Computed values

- free-standing (101) slab of tetragonal (P42/nmc) Hf₀.₅Zr₀.₅O₂ with 4 cation layers, hkl relative to a 3.6 Å × 3.6 Å × 5.2 Å cell, alternating Hf and Zr cation planes, unpassivated: one-shot HSE06 on r²SCAN+rVV10 orbitals and geometries (remark: not checked against measurements; the k-mesh can miss a band edge) surface ionization potential on the side where the vacuum level lies higher 7.90 eV, ionisation potential referenced to the lower of the two faces' vacuum levels 7.87 eV, electron affinity χ on the side with the higher vacuum level 2.25 eV, electron affinity E_ea of the termination with the lower vacuum energy 2.23 eV, calculated VBM–CBM gap (counting any surface states) 5.64 eV
- free-standing (001) slab of tetragonal (P42/nmc) ZrO₂ with 6 cation layers, H₂O adsorbed on both surfaces at 4 per 26 Å² each, indexed to lattice parameters 3.6, 3.6 and 5.2 Å: r²SCAN+rVV10 (remark: the same calculation in HSE06 missed its lab check; it may have no barrier to the lower form; some molecules are loosely bound and turn easily; sensitive to the arrangement of H; only metastable; the k-mesh can miss a band edge) ionisation potential from the bulk valence band maximum averaged over the two faces 7.53 eV
- slab model of the orthorhombic Pca21 HfO₂ (001) surface (free-standing, 6 cation layers), polar c axis, +1.5% in-plane biaxial strain, 1 OH⁻ on the P+ face and 1 H⁺ on the P− face per 27 Å²: HSE06 on r²SCAN+rVV10 geometries (remark: this method missed its lab check; sensitive to the arrangement of H; the k-mesh can miss a band edge) IP (bulk VBM, P⁺ surface) 7.66 eV, bulk-referenced IP on the negative side of the polarization 7.31 eV
- a free-standing (101) film of 4 cation layers cut from anatase (I41/amd) TiO2, 2×1 cell, with 4 HF taken up on each face per 39 Å² cell: r²SCAN+rVV10 (remark: the same calculation in HSE06 missed its lab check; some molecules are loosely bound and turn easily; sensitive to the arrangement of H; the k-mesh can miss a band edge) bulk-referenced IP of the surface with the higher vacuum energy 8.80 eV, ionization energy (IE) from the bulk VBM to the lower of the two faces' vacuum levels 8.34 eV
- free-standing GeO₂(110) thin film (rutile, P42/mnm, 4 cation layers), 2×1 slab model with a 36 Å² cross section, 1 NH₃ added to each of its two faces: r²SCAN+rVV10 (remark: not checked against measurements; sensitive to the arrangement of H; the k-mesh can miss a band edge) ionisation energy (mean of both faces) 5.81 eV, electron affinity averaged over both surfaces 3.25 eV, calculated VBM–CBM gap (counting any surface states) 2.56 eV
- free-standing (0001) film of 4 cation layers cut from layered hexagonal (P63/mmc) GaN, indexed with a = 3.3 Å, b = 3.3 Å, c = 4.7 Å, no adsorbates: HSE06 on r²SCAN+rVV10 geometries (remark: not checked against measurements; the k-mesh can miss a band edge) surface ionization potential on the side where the vacuum level lies higher 5.78 eV, ionisation potential referenced to the lower of the two faces' vacuum levels 5.75 eV, electron affinity χ on the side with the higher vacuum level 2.81 eV, electron affinity E_ea of the termination with the lower vacuum energy 2.78 eV, calculated VBM–CBM gap (counting any surface states) 2.97 eV